Computed values

CaF2 (Fm-3m), S on F's site | DD-RSH-CAM (remark: this method missed its lab check on levels) | zero phonon line (hole capture at charge -1): 7.58 eV | relaxation energy (hole capture at charge -1): 1.48 eV | mean phonon energy (hole capture at charge -1): 49 meV | lower bound on the Huang Rhys factor (hole capture at charge -1): 30.5 | classical barrier to nonradiative capture (hole capture at charge -1): 6.26 eV | emission peak if radiative (hole capture at charge -1): 6.10 eV
tetragonal lead titanate (P4mm), nitrogen at an interstitial site | r²SCAN with HSE06 band edges (remark: a lower state may be missing) | zero phonon line (hole capture at charge -1): 1.58 eV | relaxation energy (hole capture at charge -1): 0.74 eV | mean phonon energy (hole capture at charge -1): 67 meV | lower bound on the Huang Rhys factor (hole capture at charge -1): 11.1 | classical barrier to nonradiative capture (hole capture at charge -1): 0.24 eV | emission width at 300 K (hole capture at charge -1): 0.56 eV
rhombohedral perovskite lanthanum aluminate, arsenic atom occupying an aluminum lattice site | r²SCAN with HSE06 band edges | zero phonon line (hole capture at charge 0): 3.35 eV | relaxation energy (hole capture at charge 0): 1.27 eV | mean phonon energy (hole capture at charge 0): 78 meV | lower bound on the Huang Rhys factor (hole capture at charge 0): 16.4 | classical barrier to nonradiative capture (hole capture at charge 0): 0.85 eV | emission width at 300 K (hole capture at charge 0): 0.78 eV
hawleyite (cadmium sulfide), nitrogen atom occupying a sulfur lattice site | DD-RSH-CAM (remark: this method missed its lab check on levels) | zero phonon line (electron capture at charge 0): 1.54 eV | relaxation energy (electron capture at charge 0): 0.72 eV | mean phonon energy (electron capture at charge 0): 25 meV | lower bound on the Huang Rhys factor (electron capture at charge 0): 28.4 | classical barrier to nonradiative capture (electron capture at charge 0): 0.23 eV | emission peak if radiative (electron capture at charge 0): 0.82 eV
monoclinic ZrO2 (P21/c), Pd on Zr's site | DD-RSH-CAM | zero phonon line (electron capture at charge -1): 3.36 eV | relaxation energy (electron capture at charge -1): 1.90 eV | mean phonon energy (electron capture at charge -1): 48 meV | classical barrier to nonradiative capture (electron capture at charge -1): 0.28 eV | emission peak if radiative (electron capture at charge -1): 1.47 eV | emission width at 300 K (electron capture at charge -1): 0.83 eV
2H-molybdenum disulfide (P6₃/mmc), potassium atom occupying a molybdenum lattice site | DD-RSH-CAM (remark: not converged with the cell's size; a lower state may be missing) | zero phonon line (electron capture at charge -1): 0.82 eV | relaxation energy (electron capture at charge -1): 0.17 eV | mean phonon energy (electron capture at charge -1): 23 meV | lower bound on the Huang Rhys factor (electron capture at charge -1): 7.5 | classical barrier to nonradiative capture (electron capture at charge -1): 0.61 eV | emission peak if radiative (electron capture at charge -1): 0.65 eV
wurtzite cadmium selenide, tantalum atom occupying a cadmium lattice site | DD-RSH-CAM | zero phonon line (hole capture at charge +1): 1.21 eV | relaxation energy (hole capture at charge +1): 0.37 eV | mean phonon energy (hole capture at charge +1): 24 meV | lower bound on the Huang Rhys factor (hole capture at charge +1): 15.0 | classical barrier to nonradiative capture (hole capture at charge +1): 0.49 eV | emission peak if radiative (hole capture at charge +1): 0.84 eV
tungstenite (tungsten disulfide) (P6₃/mmc), chromium atom occupying a tungsten lattice site | DD-RSH-CAM (remark: this method missed its lab check on levels) | zero phonon line (hole capture at charge -1): 0.82 eV
monoclinic arsenic triselenide, ruthenium at an interstitial site | hybrid DFT (HSE06) (remark: a lower state may be missing; a charge may not be stable; this method missed its lab check on levels) | zero phonon line (hole capture at charge 0): 1.06 eV | relaxation energy (hole capture at charge 0): 0.79 eV
magnesium aluminate spinel (Fd3̄m), copper atom occupying a magnesium lattice site | DD-RSH-CAM (remark: this method missed its lab check on levels) | zero phonon line (hole capture at charge -1): 6.61 eV | relaxation energy (hole capture at charge -1): 1.14 eV | mean phonon energy (hole capture at charge -1): 88 meV | lower bound on the Huang Rhys factor (hole capture at charge -1): 12.8 | classical barrier to nonradiative capture (hole capture at charge -1): 6.60 eV | emission peak if radiative (hole capture at charge -1): 5.47 eV
corundum-type gallium oxide, carbon at an interstitial site | r²SCAN with HSE06 band edges (remark: a lower state may be missing) | zero phonon line (hole capture at charge -1): 4.03 eV | relaxation energy (hole capture at charge -1): 1.38 eV | mean phonon energy (hole capture at charge -1): 75 meV | lower bound on the Huang Rhys factor (hole capture at charge -1): 18.4 | classical barrier to nonradiative capture (hole capture at charge -1): 1.28 eV | emission width at 300 K (hole capture at charge -1): 0.80 eV
Al3 N4 Y1 (Cm), lanthanum atom occupying an yttrium lattice site, an ordered alloy | hybrid DFT (HSE06) | zero phonon line (electron capture at charge +1): 3.23 eV | relaxation energy (electron capture at charge +1): 0.84 eV | mean phonon energy (electron capture at charge +1): 68 meV | lower bound on the Huang Rhys factor (electron capture at charge +1): 12.3 | classical barrier to nonradiative capture (electron capture at charge +1): 1.69 eV | emission peak if radiative (electron capture at charge +1): 2.39 eV
tungsten trioxide (P2₁/c), copper at an interstitial site | DD-RSH-CAM (remark: a lower state may be missing; this method missed its lab check on levels) | zero phonon line (electron capture at charge +3): 2.72 eV | relaxation energy (electron capture at charge +3): 1.37 eV | emission peak if radiative (electron capture at charge +3): 1.36 eV | emission width at 300 K (electron capture at charge +3): 0.83 eV
magnesium oxide (Fm3̄m), platinum at an interstitial site | hybrid DFT (HSE06) (remark: a lower state may be missing; a charge may not be stable; this method missed its lab check on levels) | zero phonon line (electron capture at charge +1): 3.83 eV | relaxation energy (electron capture at charge +1): 1.48 eV | mean phonon energy (electron capture at charge +1): 65 meV | lower bound on the Huang Rhys factor (electron capture at charge +1): 22.6 | classical barrier to nonradiative capture (electron capture at charge +1): 0.93 eV | emission peak if radiative (electron capture at charge +1): 2.35 eV
germanium-I, silver at a substitutional site | r²SCAN with HSE06 band edges (remark: an unsure finite-size correction; this method missed its lab check on levels) | zero phonon line (electron capture at charge 0): 0.41 eV
γ-InSe (R3m), C on Se's site, on the 3a site with 3 In neighbours at a mean 2.65 Å | hybrid DFT (HSE06) | zero phonon line (electron capture at charge 0): 0.90 eV | relaxation energy (electron capture at charge 0): 0.11 eV | emission peak if radiative (electron capture at charge 0): 0.79 eV | emission width at 300 K (electron capture at charge 0): 0.18 eV
4H-silicon carbide, tantalum atom occupying a silicon lattice site, on the 2a site with 4 C neighbours at a mean 1.88 Å | hybrid DFT (HSE06) (remark: a lower state may be missing) | zero phonon line (hole capture at charge 0): 2.51 eV | relaxation energy (hole capture at charge 0): 0.40 eV | mean phonon energy (hole capture at charge 0): 83 meV | lower bound on the Huang Rhys factor (hole capture at charge 0): 4.8 | classical barrier to nonradiative capture (hole capture at charge 0): 2.82 eV | emission peak if radiative (hole capture at charge 0): 2.11 eV
indium gallium zinc oxide (R3m), silver atom occupying a gallium lattice site | hybrid DFT (HSE06) | zero phonon line (hole capture at charge -1): 1.74 eV | relaxation energy (hole capture at charge -1): 0.86 eV | mean phonon energy (hole capture at charge -1): 62 meV | lower bound on the Huang Rhys factor (hole capture at charge -1): 13.9 | classical barrier to nonradiative capture (hole capture at charge -1): 0.22 eV | emission peak if radiative (hole capture at charge -1): 0.88 eV
ZB indium phosphide, potassium atom occupying an indium lattice site | hybrid DFT (HSE06) (remark: a charge may not be stable; not converged with the cell's size) | zero phonon line (electron capture at charge 0): 0.72 eV | relaxation energy (electron capture at charge 0): 0.81 eV | mean phonon energy (electron capture at charge 0): 17 meV | lower bound on the Huang Rhys factor (electron capture at charge 0): 47.7 | classical barrier to nonradiative capture (electron capture at charge 0): 0.00 eV
GaAl7N8 (Cm), Cr on Al's site, an ordered alloy, on the 4b site with 4 N neighbours at a mean 1.89 Å | r²SCAN with HSE06 band edges (remark: this method missed its lab check on levels) | zero phonon line (hole capture at charge 0): 2.80 eV | relaxation energy (hole capture at charge 0): 0.75 eV | mean phonon energy (hole capture at charge 0): 82 meV | lower bound on the Huang Rhys factor (hole capture at charge 0): 9.3 | classical barrier to nonradiative capture (hole capture at charge 0): 1.38 eV | emission width at 300 K (hole capture at charge 0): 0.61 eV
rutile germanium dioxide (P4₂/mnm), magnesium atom occupying a germanium lattice site | hybrid DFT (HSE06) | zero phonon line (electron capture at charge -1): 3.00 eV | relaxation energy (electron capture at charge -1): 1.34 eV | mean phonon energy (electron capture at charge -1): 62 meV | lower bound on the Huang Rhys factor (electron capture at charge -1): 21.8 | classical barrier to nonradiative capture (electron capture at charge -1): 0.51 eV | emission peak if radiative (electron capture at charge -1): 1.66 eV
anatase titanium dioxide (I4₁/amd), chlorine at an interstitial site | DD-RSH-CAM (remark: a lower state may be missing; a charge may not be stable; this method missed its lab check on levels) | zero phonon line (hole capture at charge -1): 3.09 eV | relaxation energy (hole capture at charge -1): 1.58 eV | mean phonon energy (hole capture at charge -1): 55 meV | lower bound on the Huang Rhys factor (hole capture at charge -1): 28.5 | classical barrier to nonradiative capture (hole capture at charge -1): 0.36 eV | emission peak if radiative (hole capture at charge -1): 1.51 eV
BN (F-43m), interstitial Cr | r²SCAN with HSE06 band edges (remark: a lower state may be missing) | zero phonon line (hole capture at charge 0): 3.04 eV | relaxation energy (hole capture at charge 0): 0.61 eV | mean phonon energy (hole capture at charge 0): 132 meV | lower bound on the Huang Rhys factor (hole capture at charge 0): 4.6 | classical barrier to nonradiative capture (hole capture at charge 0): 2.42 eV | emission width at 300 K (hole capture at charge 0): 0.67 eV
ordered Hf₀.₅Zr₀.₅O₂ (P1̄), gold atom occupying a zirconium lattice site, an ordered alloy | hybrid DFT (HSE06) | zero phonon line (hole capture at charge -2): 3.38 eV | relaxation energy (hole capture at charge -2): 1.28 eV | mean phonon energy (hole capture at charge -2): 65 meV | lower bound on the Huang Rhys factor (hole capture at charge -2): 19.8 | classical barrier to nonradiative capture (hole capture at charge -2): 0.87 eV | emission peak if radiative (hole capture at charge -2): 2.11 eV